First-principles data

| Crystal | Space group | Functional | Remark | Result |
|---|---|---|---|---|
| RbRhS2 | P-3m1 | vdW-DF-cx | - | hole mass (harmonic mean over directions) 1.251 m_e |
| As2S2Se | R3m | PBEsol+D3(BJ) | - | hole mass (harmonic mean over directions) 0.125 m_e |
| BaAl2Se4 | Ama2 | TASK | - | hole mass (harmonic mean over directions) 0.715 m_e |
| Lu7InO12 | Pm | AK13 | doubtful | hole mass (harmonic mean over directions) 2.585 m_e |
| SnZrCl6 | R-3 | HSEsol | doubtful | hole mass (harmonic mean over directions) 1.240 m_e |
| K2ThPbSeS3 | Pm | LAK | - | hole mass (harmonic mean over directions) 0.738 m_e |
| HfPdGe | F-43m | PBEsol | - | hole mass (harmonic mean over directions) 0.435 m_e; shear modulus (Hill average) 59.71 GPa; Young's modulus (Hill average) 158.1 GPa; elastic constant C11 202.4 GPa; elastic constant C12 123.4 GPa |
| CuGaSTe | I2_12_12_1 | PBEsol | doubtful: the gap is so narrow that the bands may be inverted | hole mass (harmonic mean over directions) 0.126 m_e |
| ScTlSSe | P-6m2 | optB88-vdW | - | hole mass (harmonic mean over directions) 0.309 m_e |
| Cs2LaBiSe4 | P2/m | r²SCAN | - | hole mass (harmonic mean over directions) 0.580 m_e |
| ZnPb2Br5Cl | Cm | r²SCAN | - | hole mass (harmonic mean over directions) 1.091 m_e |
| Tl2MnSnSe4 | I-42m | PBEsol | - | hole mass (harmonic mean over directions) 0.557 m_e; shear modulus (Hill average) 14.09 GPa; Young's modulus (Hill average) 36.61 GPa; highest zone-centre vibration of the computed cell 242.8 cm⁻¹; Poisson's ratio (Hill average) 0.299; longitudinal speed of sound in a polycrystal 2.628 km/s |
| ZnIn2Cl4 | C2/m | r2SCAN+rVV10 | - | hole mass (harmonic mean over directions) 1.126 m_e |
| Li2CaSnTe2Se2 | Fmm2 | PBEsol+SOC | - | hole mass (harmonic mean over directions) 0.470 m_e |
| Mg2CdZnSe2S2 | C2 | r2SCAN+D3(BJ) | - | hole mass (harmonic mean over directions) 0.485 m_e; energy of mixing from Mg2CdZnSe4 and Mg2CdZnS4 in the I-42m structure 3.531 meV/atom |
| BaTiAs2S8 | P-3 | GLLB-SC | - | hole mass (harmonic mean over directions) 1.285 m_e |
| LiGaTe2 | P-4m2 | MGGAC | doubtful | hole mass (harmonic mean over directions) 0.490 m_e |
| SrMg2Zr3N6 | C2/m | r²SCAN | - | hole mass (harmonic mean over directions) 0.456 m_e; shear modulus (Hill average) 114.1 GPa; Young's modulus (Hill average) 281.1 GPa; highest zone-centre vibration of the computed cell 647.6 cm⁻¹; energy of mixing from SrZrN2 and MgZrN2 in the R-3m structure 92.93 meV/atom; Poisson's ratio (Hill average) 0.232 |
| Li2SrSnTe4 | I-42m | BLYP | doubtful: it relaxed to a cell whose proportions differ from the given one's by over 8% | hole mass (harmonic mean over directions) 0.692 m_e |
| BiIn2ScTe6 | Cm | HSE06+D3(BJ) | doubtful | hole mass (harmonic mean over directions) 0.327 m_e |
| Ba2Sr2Ti2Se5S3 | P1 | r2SCAN+SOC | doubtful | hole mass (harmonic mean over directions) 1.227 m_e |
| Cd2HgZnTe4 | R3m | r²SCAN | - | hole mass (harmonic mean over directions) 0.145 m_e |
| InAsO4 | I-4 | MGGAC | doubtful | hole mass (harmonic mean over directions) 4.849 m_e |
| Ga4TeS3H4 | P1 | PBEsol+D3(BJ) | doubtful: it relaxed to a cell whose proportions differ from the given one's by over 8% | hole mass (harmonic mean over directions) 0.308 m_e; energy of mixing from GaSH and GaTeH in the P1 structure 18.48 meV/atom |